Computed values

## GeSi₂N₄ in No. 11, +2% uniaxial strain along [010], other dimensions held
GFN1-xTB (tight binding) results
harmonic mean of the directional hole effective masses: 2.094 m_e
E(ε) − E(0): 4.916 meV atom⁻¹
uniaxial stress σ (positive in tension): 6.556 GPa

## tetragonal BaPbO3 in I4/mcm
DFT (LDA) results
remark: doubtful: the gap is so narrow that the bands may be crossed or inverted
calculated bandgap energy: 0.02 eV